Q: What does HSE give for CeNpSbN2 in I4mm?
A: The theoretical band gap is 0.0 eV.

Task: estimate the r²SCAN result for FeRh6Al in C2/m.
Answer: states at the Fermi level per eV per atom of its element (Fe 3d) 0.81, states at the Fermi level per eV per atom of its element (Rh 4d) 0.79 and states at the Fermi level per eV per atom of its element (Al 3p) 0.15

Q: What does r²SCAN give for Hf3Re2Zn in P4/mmm?
A: The permittivity at 633 nm (ε1) is 11 and the permittivity at 633 nm (ε2) is 10.

Task: estimate the r²SCAN result for LaTc2C2 in Fddd.
Answer: states at the Fermi level 0.41 per eV per atom